DFT results

Task: estimate the r2SCAN+U result for TlFeO3 in Pnma.
Answer: mean Bader basin volume (Tl) 14.9 Å³, mean Bader basin volume (Fe) 7.5 Å³ and mean Bader basin volume (O) 11.6 Å³

Task: estimate the r2SCAN result for NiSmP in P6<sub>3</sub>/mmc.
Answer: permittivity at 633 nm (ε1) 0.43 and permittivity at 633 nm (ε2) 11

Task: estimate the r2SCAN result for B2 NpAs.
Answer: energy of formation -1.0 eV per atom

Q: What does r2SCAN give for Ga<sub>5</sub>Cu<sub>2</sub>Ba in Immm?
A: The permittivity at 633 nm (ε1) is -9.3 and the permittivity at 633 nm (ε2) is 30.